Within r2SCAN+rVV10, a Ni3P(100) (I-4)/SrTiO3(100) (Pm-3m) stack (remark: this method failed a lab check: work of separation) is found to have a work per unit area to separate the interface into two free surfaces of 1.53 J m-2.
Within r2SCAN+rVV10, a LaP(100) (Fm-3m)/BaCu2Se2(100) (Pnma) stack is found to have a work per unit area to separate the interface into two free surfaces of 1.40 J m-2, a minimum distance across the interface d_min of 2.16 Å and an interfacial dipole shift of -0.76 eV.